Fe2Co2Al7 (space group C2/m) by DFT (r2SCAN) → shear modulus 90.7 GPa, Young's modulus 223 GPa, Poisson ratio 0.23, density 4.77 g/cm³, hydrostatic bulk modulus 137 GPa, universal anisotropy index 0.29